formula & space group & case & functional & remark & result \\
\hline
AgCuGa2 & I-4m2 & - & r2SCAN & doubtful & (ρλ)_c 7.664 10⁻¹⁶ Ω m² \\
Rh2AgGa3 & P4/mmm & - & r2SCAN & - & (ρλ)_c 13.99 10⁻¹⁶ Ω m² \\
CuRh & P4mm & - & r2SCAN & - & (ρλ)_c 11.44 10⁻¹⁶ Ω m² \\
LaP2Zn2 & I4/mmm & at the lattice parameters of LaCu2P2 & PBEsol & - & (ρλ)_c 7.483 10⁻¹⁶ Ω m² \\
BaPdSi3 & I4mm & - & PBEsol & - & (ρλ)_c 23.22 10⁻¹⁶ Ω m² \\
Cu2LaSb2Sr & P-3m1 & - & r2SCAN & - & (ρλ)_c 158.7 10⁻¹⁶ Ω m² \\
AlInSc4 & P-6m2 & - & r2SCAN & - & (ρλ)_c 9.031 10⁻¹⁶ Ω m² \\
Al4CuSi & R-3m & at the lattice parameters of PtAl4Si & r2SCAN & - & (ρλ)_c 18.89 10⁻¹⁶ Ω m² \\
P2Pd2Sr & P4/mmm & - & r2SCAN & - & (ρλ)_c 15.01 10⁻¹⁶ Ω m² \\
Sc2N & I41/amd & - & r2SCAN & - & (ρλ)_c 16.88 10⁻¹⁶ Ω m²; structural energy difference relative to the P63mc form 10.64 meV atom⁻¹ \\
Hf3RuZn2 & P4/mmm & - & r2SCAN & - & (ρλ)_c 31.85 10⁻¹⁶ Ω m² \\
LiRh2Ti & P4/mmm & at the lattice parameters of TiRh2Zn & PBEsol & doubtful & (ρλ)_c 9.310 10⁻¹⁶ Ω m² \\
AgAl3Zr2 & R-3m & - & r2SCAN & - & (ρλ)_c 20.92 10⁻¹⁶ Ω m² \\
GeIrTa & P-6m2 & - & r2SCAN & - & (ρλ)_c 26.19 10⁻¹⁶ Ω m² \\
SrGa5 & P6/mmm & - & r2SCAN & - & (ρλ)_c 21.66 10⁻¹⁶ Ω m² \\
GaGeLa & P6/mmm & - & r2SCAN & - & (ρλ)_c 34.95 10⁻¹⁶ Ω m² \\